With LDA on r2SCAN+rVV10 geometries, we obtain for a polar o-phase (Pca21) Hf<sub>0.5</sub>Zr<sub>0.5</sub>O<sub>2</sub> (111) layer between two grounded Rh (111) contacts (6 cation planes thick, ordered alloy, fcc Rh strained to fit the film, abrupt single-domain model, polarization counted from cubic fluorite, with 1/2 N added for each outermost cation at its top interface, polarized toward the top interface) (remark: not checked against measurements) a through-thickness electric field in the film (positive along P, negative against it) of 1.5 MV/cm.

Calculations on an orthorhombic (Pca2_1) Hf<sub>0.5</sub>Zr<sub>0.5</sub>O<sub>2</sub>(001) ferroelectric capacitor with Ta-terminated TaN(111) electrodes at zero bias (8 cation planes thick, ordered alloy, rock-salt TaN strained to fit the film, abrupt single-domain model, polarization counted from cubic fluorite, with 1/2 O added and 1/2 H added for each outermost cation at its top interface, polarized toward the top interface) with PBEsol on r2SCAN+rVV10 geometries (remark: not checked against measurements; an electrode reconstructed) yield a through-thickness electric field in the film (positive along P, negative against it) of 1.7 MV/cm.

With TASK on r2SCAN+rVV10 geometries, we obtain for the short-circuited Pt/BaTiO<sub>3</sub>/Pt heterostructure (tetragonal P4mm film, all layers (001)-oriented) (N = 17 cation planes, TiO<sub>2</sub>-terminated, fcc Pt with the film's in-plane lattice constant, sharp-interface single-domain model, Nb on all terminal cation sites of the top interface, P oriented from the bottom interface toward the top) (remark: not checked against measurements) a through-thickness electric field in the film (positive along P, negative against it) of 1.0 MV/cm.

Calculations on an orthorhombic (Pca2_1) Hf<sub>0.5</sub>Zr<sub>0.5</sub>O<sub>2</sub>(001) ferroelectric capacitor with O-terminated RuO<sub>2</sub>(100) electrodes at zero bias (8 cation planes thick, ordered alloy, rutile RuO2 strained to fit the film, abrupt single-domain model, polarization counted from cubic fluorite, with 1/2 O removed for each outermost cation at its top interface, polarized away from the top interface) with TASK on r2SCAN+rVV10 geometries (remark: not checked against measurements; sensitive to spin) yield a through-thickness electric field in the film (positive along P, negative against it) of -2.0 MV/cm.

Calculations on the Ir(111)/w-Al<sub>0.86</sub>Sc<sub>0.14</sub>N(0001)/Ir(111) capacitor in short circuit (thickness 8 cation planes, cation-ordered alloy (zigzag chains of the less abundant cation), fcc-Ir strained in plane to the ferroelectric, atomically sharp interfaces, monodomain) with RPBE on r2SCAN+rVV10 geometries (remark: not checked against measurements) yield a through-thickness electric field in the film (positive along P, negative against it) of 1.7 MV/cm.

Calculations on the Pt(111)/w-Al<sub>0.67</sub>Sc<sub>0.33</sub>N(0001)/Pt(111) capacitor in short circuit (8 cation planes thick, ordered alloy with zigzag chains of the rarer cation, fcc Pt strained to fit the film, abrupt single-domain model, with Ga in place of all the outermost cations at its top interface, polarized toward the top interface) with LDA on r2SCAN+rVV10 geometries (remark: not checked against measurements) yield a through-thickness electric field in the film (positive along P, negative against it) of 2.5 MV/cm.

With r2SCAN+rVV10, we obtain for a shorted thin-film capacitor of wurtzite-structured Al<sub>0.86</sub>B<sub>0.14</sub>N(0001) with Nb-terminated NbN(111) as top and bottom electrodes (thickness: 8 cation planes, alloy ordering: zigzag chains of the minority cation, electrodes: B1 NbN strained to the film, domain state: single) (remark: not checked against measurements; an electrode reconstructed; an interface reacted) a through-thickness electric field in the film (positive along P, negative against it) of 2.5 MV/cm.

With PBEsol on r2SCAN+rVV10 geometries, we obtain for an orthorhombic (Pca2_1) Hf<sub>0.5</sub>Zr<sub>0.5</sub>O<sub>2</sub>(001) ferroelectric capacitor with Ti-terminated TiN(111) electrodes at zero bias (8 cation planes thick, ordered alloy, rock-salt TiN strained to fit the film, single domain, polarization counted from cubic fluorite, with Ga in place of all the outermost cations and 1/2 O removed for each outermost cation at its top interface, polarized away from the top interface) (remark: not checked against measurements; an interface reacted; the film became distorted at an interface) a through-thickness electric field in the film (positive along P, negative against it) of -9.5 MV/cm.